## InGaZnO4 in P2/m, interstitial F, with its cations ordered, net spin 2 μB at charge +1 and 1 μB at charge 0, in a metastable form at charge 0
HISS results
remark: the same atoms are lower as another defect; from an extrapolated curve; such values missed their lab check
relaxation energy in charge state +1, from the equilibrium geometry of charge state 0: 1.37 eV
HR factor, q = +1, starting at the q = 0 geometry: 50